ωB97M-V//r2SCAN+rVV10 gives the ligand transfer F* + Sn(acac)2 → acac* + SnF(acac), which hands acac to a top Hf atom (originally bonded to 6 F) on (100) HfF4 surface (1.52 nm² slab cell) (remark: not checked against measurements) an energy of the deepest well located, relative to the separated reactants of -3.27 eV and a ΔE_rxn from the most strongly bound state found to the separated products of 1.86 eV.

r2SCAN+rVV10 predicts that the ligand transfer F* + Al(CH3)3 → CH3* + AlF(CH3)2, which hands CH3 to a top Al atom (originally bonded to 2 O and 2 F; already with 1 CH3 in place of as many F) on fluorinated α-Al2O3(0001), θ(F) = 10.2 nm⁻² (1.37 nm² slab cell) (remark: not checked against measurements; the starting surface has a lower form) has an energy of the deepest well located, relative to the separated reactants of -2.35 eV.